Computed values

According to the Bethe-Salpeter equation for an X-ray absorption spectrum (on r2SCAN's bands), Li2CaO4 (space group #12) has a cross-section at the first peak of the O K edge by the Bethe-Salpeter equation of 5.44 Mb.
At the the Bethe-Salpeter equation for an X-ray absorption spectrum (on r2SCAN's bands) level, SnO (space group Cmce) shows a cross-section at the first peak of the O K edge by the Bethe-Salpeter equation of 1.90 Mb.
At the the Bethe-Salpeter equation for an X-ray absorption spectrum (on r2SCAN's bands) level, Ag3NOF8 (space group #85) shows a cross-section at the first peak of the O K edge by the Bethe-Salpeter equation of 9.40 Mb.
According to the Bethe-Salpeter equation for an X-ray absorption spectrum (on r2SCAN's bands), BiNdOS2 (space group #129) has a cross-section at the first peak of the O K edge by the Bethe-Salpeter equation of 0.96 Mb.
According to the Bethe-Salpeter equation for an X-ray absorption spectrum (on r2SCAN's bands), Ga3OCl5 (space group P-1) has a cross-section at the first peak of the O K edge by the Bethe-Salpeter equation of 3.10 Mb.
According to the Bethe-Salpeter equation for an X-ray absorption spectrum (on r2SCAN's bands), Ag2Zr(PO4)2 (space group P-3) (remark: at one of O's 2 sites) has a cross-section at the first peak of the O K edge by the Bethe-Salpeter equation of 0.98 Mb.
According to the Bethe-Salpeter equation for an X-ray absorption spectrum (on r2SCAN's bands), S12CO2 (space group #12) has a cross-section at the first peak of the O K edge by the Bethe-Salpeter equation of 6.32 Mb.
According to the Bethe-Salpeter equation for an X-ray absorption spectrum (on r2SCAN's bands), AlNOF4 (space group #7) has a cross-section at the first peak of the O K edge by the Bethe-Salpeter equation of 9.53 Mb.